Compound  Symmetry  Theory  Mean nearest-neighbour (NN) distance of cadmium for a coordination number of 5 [angstrom]
rubidium cadmium mercury arsenide RbCdHg₃As₃  Pmm2  DFT-PBE  2.939